Crystal  System  Theory  Remark  Enthalpy change of the reaction at 298 K [eV]
reaction 3 Ir(EtCp)(cod)(g) + 5 SiH3CH3(g) → Ir3Si5(s) + 3 cyclo[C(CHCH3)CHCHCHCH](g) + 3 CHCCCH(g) + 17/2 C2H2(g) + 23 H2(g)  cod: 1,5-cyclooctadiene  ωB97M-V with measured sublimation enthalpies and rev-vdW-DF2's formation energy of the solid  this method missed its lab check  34.65
reaction 3 MoO2Br2(g) + 4 H2(g) → Mo(s) + 2 MoOBr3(g) + 4 H2O(g)  -  ωB97M-V with measured sublimation enthalpies  this method missed its lab check  -1.96
the reaction MoOCl4(g) + 5 SiH3N(CH3)2(g) → MoSi2(s) + 5 CH3NCH2(g) + 2 SiCl2(g) + SiO(g) + 10 H2(g)  -  ωB97M-V with measured sublimation enthalpies and rev-vdW-DF2's formation energy of the solid  this method missed its lab check  5.12
reaction Ru(dmbd)(CO)3(g) + 17 O3(g) → Ru(s) + 6 CO2(g) + 3 CO(g) + 17 O2(g) + 5 H2O(g)  dmbd: 2,3-dimethylbutadiene  CCSD(T) with measured sublimation enthalpies  -  -61.09
reaction NbCl5(g) + 11/2 SiHCl3(g) + H2(g) → NbSi2(s) + 7/2 SiCl4(g) + 15/2 HCl(g)  -  CCSD(T) with measured sublimation enthalpies and rev-vdW-DF2's formation energy of the solid  -  2.41
reaction Ni(PF3)4(g) + 2 SiH3Cl(g) → NiSi(s) + 4 PF3(g) + SiCl2(g) + 3 H2(g)  -  ωB97M-V with measured sublimation enthalpies and rev-vdW-DF2's formation energy of the solid  this method missed its lab check  1.22
reaction IrCl(CO)3(g) + 1/2 SiH(CH3)3(g) → Ir(s) + 1/2 SiCl(CH3)3(g) + 3 CO(g) + 1/2 HCl(g)  -  ωB97M-V with measured sublimation enthalpies  this method missed its lab check  0.51
reaction TaCp(CO)4(g) + 2 SiCl4(g) + 13/2 H2(g) → TaSi2(s) + 5/2 C2H4(g) + 4 CO(g) + 8 HCl(g)  -  ωB97M(2) with measured sublimation enthalpies and rev-vdW-DF2's formation energy of the solid  the same calculation in ωB97M-V missed its lab check  7.45